Simulation summary

In<sub>2</sub>S<sub>3</sub> (#167); DFT-r2SCAN; electron mass (in the ab plane): 0.11 m_e; electron mass (along c): 0.11 m_e